Computed values

CaCd2ZnSe4 (R3m, #160), at 4 gigapascals / HSE06 (remark: without LO-TO splitting) / highest-frequency Γ mode without LO–TO splitting 283 cm-1